HSE gives Nb_Mo–H_ad complex in free-standing monolayer 2H-MoSe2 (remark: the same atoms are lower as another defect; such sites, shapes and spins missed their lab check) a minimum Nb–Se distance for defect charge -1 of 2.56 Å, a q_Bader(Nb), charge state -1 of 1.48 e, a minimum H–Se distance for defect charge -1 of 1.52 Å, a z(H) − z(outer atomic plane), charge state q = -1 of 1.19 Å and a q_Bader(H), charge state -1 of -0.09 e.